According to PBEsol, the (100) surface plane of Ge2 Mn1 Ni1 Y1 (space group #119) (6.0 Å film) has a vacuum work function of 4.09 eV. According to PBEsol, the (100) surface plane of Pb7 S3 Se4 (space group #12) (8.6 Å film) has a calculated minimum direct band gap of 0.400 eV. At the PBEsol level, the (100) surface plane of Ge1 O1 Sr3 (space group #62) (7.1 Å film) shows an E_vac − E_VBM of 2.02 eV. At the PBEsol+DMFT level, Ge1 Mn1 Rh1 Ru1 (space group #216) shows a largest screened d-shell local moment in the paramagnetic phase of 3.662 Bohr magnetons and a max. d-shell μ_inst of 3.809 Bohr magnetons. According to AM05+U, Ta_Pt in PtCoO₂ delafossite (1 in 7) has an average DOS within approximately ±0.4 eV of the Fermi level of 0.421 states/eV per atom. At the HISS level, a (001) film of Ni4 Rh3 (about 12 Å thick ({100} on the underlying cubic axes), with Ir for the outermost Rh) shows a net spin moment of 1.07 μB/atom. According to HSE06, the (110) surface plane of Cu1 Pd2 Sc3 (space group #123) (6.9 Å film) has a vacuum work function of 3.48 eV. At the r2SCAN+D3(BJ) level, Be substituting for Si in BaSi2 (space group P4332) (6.25% Be) (remark: doubtful: the moment doesn't fit the electron count, so bands are partly filled on this k-mesh) shows a total spin moment per cell of 0.889 Bohr magnetons and a largest local magnetic moment (spin contribution) of 0.160 Bohr magnetons. At the r2SCAN level, Pb1 Se3 Zr1 (space group #62) shows a ΔHf of -1.21 eV atom⁻¹. At the r2SCAN level, neutral Oᵢ in As2 Ta1 (space group #12) (36-atom cell, As-rich) shows a ΔEf of -0.90 eV. According to PBEsol, Sc_Nb in C3 Mo2 Nb2 (space group #12) (1 in 8) has an average DOS within approximately ±0.4 eV of the Fermi level of 0.389 states/eV per atom. At the PET-OMat-S (machine-learned potential) level, C1 Ge5 Si5 Sn1 (space group #8) shows a bulk modulus K of 72 GPa. At the HSE06 level, Ag1 Cu4 F8 (space group #12) (remark: doubtful: the average over energy may be far from the value at the Fermi level itself, and can even change the other way) shows an average DOS within approximately ±0.4 eV of the Fermi level of 0.267 states/eV per atom and a spin polarization near the Fermi level of -100 %. According to HSE06, the (001) surface plane of Co1 Ni1 (space group #62) (9.9 Å film) (remark: doubtful) has a vacuum work function of 4.26 eV. According to PBEsol, Ni4 O8 Si1 Sn1 (space group #216) has a ΔHf of -1.30 eV atom⁻¹. At the r2SCAN level, the (112̄0) surface plane of Al1 Hf2 Ni4 Zn1 (space group #164) (10.1 Å film) shows a nearest-neighbor distance averaged over all atoms of 2.458 Å, a film thickness t from the outermost nuclear positions of 8.206 Å and a shortest interatomic distance d_min of 2.398 Å. According to PBEsol, Al1 Fe1 Mn1 (space group #129) has a V/N of 11.4 Å^3/atom. At the r2SCAN level, Co4 Ir1 Ru2 (space group #160) shows a net spin moment of 1.24 μB/atom. According to PBEsol, C_N (site 2 of 6) in Al5 In1 N6 (space group #156) (5.56% C) has an a-axis lattice constant of 3.186 Å, a lattice constant c of 15.46 Å, a mean distance between the dopant and its 4 nearest neighbours of 1.955 Å and a relative change in volume per atom of 0.744 %. At the PBEsol level, As_O (next to 2 Zr) in Ruddlesden-Popper Ba₂ZrO₄ (space group #139) (1 in 20) shows a total spin moment per cell of 1 Bohr magnetons and a largest local magnetic moment (spin contribution) of 0.414 Bohr magnetons. According to PBEsol, Cu_Fe in perovskite SrFeO₃ (1 in 8) (remark: doubtful) has an energy of substitution of 2.81 eV. At the SevenNet-l3i5 (machine-learned potential) level, neutral La_Pt (next to 1 Ir and 6 La) in Co1 Ir1 La6 Pt2 (space group #146) (30-atom cell, from the pure elements) shows a ΔEf of 3.28 eV. At the r2SCAN+SOC level, neutral V_Au (site 1 of 3) in As1 Au4 Ge3 Sr2 (space group #115) (30-atom cell, from the pure elements) shows a ΔEf of 0.89 eV. According to PBEsol, Ag3 Ni3 Pd2 (space group #5) has an average distance from Pd to its 12 nearest neighbors of 2.694 Å and an average distance from Ni to its 12 nearest neighbors of 2.688 Å.